First-principles data

With HSE06, we obtain for the (010) UCdO4 surface (Cmmm) (14.1 Å slab) a mean distance to the nearest neighbour of 2.061 Å, a distance between the film's outermost nuclei of 13.14 Å and a shortest distance between two atoms of 1.908 Å.
With r2SCAN, we obtain for the (110) Ti4Co5Cu surface (P4/mmm) (8.4 Å slab) a mean distance to the nearest neighbour of 2.388 Å, a distance between the film's outermost nuclei of 6.734 Å and a shortest distance between two atoms of 2.274 Å.
Calculations on the (010) facet of Fe2P2O7 (ferrous pyrophosphate) (P2_1/c) (9.8 Å slab) with HSE06 yield a mean distance to the nearest neighbour of 1.613 Å, a distance between the film's outermost nuclei of 8.792 Å and a shortest distance between two atoms of 1.494 Å.
Calculations on the (110) PdZn8 surface (I4/mmm) (11.5 Å slab) with r2SCAN yield a mean distance to the nearest neighbour of 2.643 Å, a distance between the film's outermost nuclei of 9.659 Å and a shortest distance between two atoms of 2.603 Å.
Calculations on the (100) BaSrSi surface (Pnma) (12.6 Å slab) with HSE06 yield a mean distance to the nearest neighbour of 3.264 Å, a distance between the film's outermost nuclei of 11.89 Å and a shortest distance between two atoms of 3.121 Å.
With PBEsol, we obtain for a thin film exposing the (001) face of ScZr8 (about 9 Å thick, with hafnium in place of the outermost scandium) a mean distance to the nearest neighbour of 3.038 Å, a height between the outermost atoms of 6.505 Å and a distance from a replaced site to the nearest atom of the rest of the film of 3.023 Å.
With HSE06, we obtain for the (110) Ca3SnSe4 surface (P4/mmm) (5.9 Å slab) a mean distance to the nearest neighbour of 2.847 Å, a distance between the film's outermost nuclei of 3.139 Å and a shortest distance between two atoms of 2.715 Å.
Calculations on the (110) Pt3Au surface (P4/mmm) (3.9 Å slab) with r2SCAN yield a mean distance to the nearest neighbour of 2.738 Å, a distance between the film's outermost nuclei of 2.102 Å and a shortest distance between two atoms of 2.688 Å.